Computed values

r2SCAN meta-GGA run on BaPr2MnS5(101) (I4/mcm, #140), outermost layer a half-occupied layer of S, subsurface S and Pr (remark: 4f moments left out) finished: site-projected magnetic moment of the outermost Mn atoms = 4.00 Bohr magnetons